Calculated properties

Task: estimate the DFT-r2SCAN result for Pt2NiAl3 (space group P-4m2).
Answer: cell length a 4.065 Å, lattice parameter c 5.971 Å, theoretical density 8.915 g/cc, mean nearest-neighbour (NN) spacing 2.520 Å, shortest Ni nearest-neighbour distance 2.527 Å and d_max from Ni to its first coordination shell 2.527 Å

Task: estimate the DFT-HSE06 result for NiZrO3 (space group R-3, #148).
Answer: cell length a 5.316 Å, lattice parameter c 13.95 Å, theoretical density 5.774 g/cc and mean nearest-neighbour (NN) spacing 2.037 Å